Computed values

Task: estimate the r2SCAN molecular dynamics result for the recoil ejection of CuI from the surface of clean Cu(111) surface after addition of 6.1 I/nm² (kick along the outward normal to the group CuI as a whole with ligands that it shared with its neighbours, which has 9 Cu-Cu and 2 I-Cu bonds to the surface and whose Cu lies 2.22 Å below the highest atom, 0.66 nm² cell at 0 K) (remark: this method missed its lab check on differences between elements' cohesive energies; it passes close to another atom; the threshold for a recoil of one of its atoms alone could be quite different).
Answer: threshold recoil energy 5.85 eV and ratio of the threshold recoil energy to the frozen-atom removal energy 1.26